DFT results

Within r²SCAN+U, Zn3Mn2O7 in Cmc21 is found to have an electrons per atom (filled shells, Zn 3d) of 9.9, a band centre from the valence band top (filled shells, Zn 3d) of -4.43 eV, an electrons per atom (filled shells, Mn 3d) of 4.8, a band centre from the valence band top (filled shells, Mn 3d) of -4.09 eV, an electrons per atom (filled shells, O 2p) of 5.1 and a band centre from the valence band top (filled shells, O 2p) of -2.99 eV.